Simulation summary

Formula & Symmetry & Case & Theory & Remark & Result \\
\hline
hexagonal B4MoTi & P6/mmm, #191 & - & DFT (r2SCAN) & - & shear modulus 225 GPa; elastic modulus 535 GPa \\
Pm-3m HfRu(110) on R-3c InF3(01-12) & - & - & r²SCAN+rVV10 with HSE06 band edges & this method failed a lab check: a barrier's change between two metals on one substrate & n-type Schottky barrier height 0.0472 eV; p-type Schottky barrier height 6.39 eV \\
TaW4 & C2/m & (010) surface & DFT (r2SCAN) & - & γ_surf 3.4 J/m2 \\
tetragonal TiAl (110)/cubic BaSnO3 (110) interface, fit 2 & - & - & r²SCAN+rVV10 with HSE06 band edges & this method failed a lab check: a barrier's change between two metals on one substrate & n-type Schottky barrier height -0.860 eV; p-type Schottky barrier height 3.44 eV \\
P42/mnm RuO2(100) on F-43m AlSb(110) & - & - & r²SCAN+rVV10 & this method failed a lab check: work of separation & work of interfacial separation 1.81 J/m2 \\
amorphous Ba2Ta2O7 on 4H-SiC & - & - & r²SCAN with hybrid band edges & a learned potential made the glass & hole tunneling barrier 2.68 eV \\
hexagonal Co (0001)/fluorite CaF2 (111) stack & - & - & r²SCAN+rVV10 & - & shortest nearest-neighbor distance across the interface 2.34 angstrom; interfacial dipole 1.17 eV \\
orthorhombic CaAg (010)/rhombohedral Cs2O (0001) interface & - & - & r²SCAN+rVV10 with HSE06 band edges & this method failed a lab check: a barrier's change between two metals on one substrate & n-type Schottky barrier height 1.55 eV; p-type Schottky barrier height 0.718 eV \\
I4/mmm In(101) on F-43m BAs(111)B & - & - & r²SCAN+rVV10 with HSE06 band edges & this method failed a lab check: a barrier's change between two metals on one substrate & n-type Schottky barrier height 1.53 eV; p-type Schottky barrier height 0.229 eV \\
hexagonal Ni3N (10-11)/zinc-blende AlSb (110) interface & - & - & r²SCAN+rVV10 with HSE06 band edges & this method failed a lab check: a barrier's change between two metals on one substrate & n-type Schottky barrier height 0.824 eV; p-type Schottky barrier height 0.730 eV \\
trigonal In2O6Te & P321, #150 & - & hybrid DFT (HSE06) & - & theoretical electronic band gap 3.1 eV \\
hexagonal TaB2 (10-11)/trigonal Te (10-10) interface & - & - & r²SCAN+rVV10 with HSE06 band edges & this method failed a lab check: a barrier's change between two metals on one substrate & n-type Schottky barrier height 0.0231 eV; p-type Schottky barrier height 0.389 eV \\
rhombohedral KLaO2 (0001)/rhombohedral RbNdS2 (0001) stack & - & - & r²SCAN+rVV10 & - & work of interfacial separation 1.05 J/m2; shortest nearest-neighbor distance across the interface 2.69 angstrom; interfacial dipole -0.00368 eV \\
tetragonal B2Co7Fe8 & P4/mbm, #127 & - & DFT (r2SCAN) & - & site magnetic moment (max.) 3.01 μ_B; volume magnetization μ_0M 2.22 T; Fermi-level spin polarization magnitude 30 %; FM stabilisation energy against the most favourable competing order 174 meV per magnetic atom \\
rhombohedral B12BeN2 & R-3m, #166 & - & r²SCAN+rVV10 & - & net magnetization 0.0 μB per atom \\
P63/mmc LaSeF(10-10) on F-43m SiGe(110) & - & - & r²SCAN+rVV10 with HSE06 band edges & - & valence band offset ΔE_v (positive if lower in SiGe) -1.70 eV; conduction band offset ΔE_c (positive if lower in SiGe) -0.259 eV \\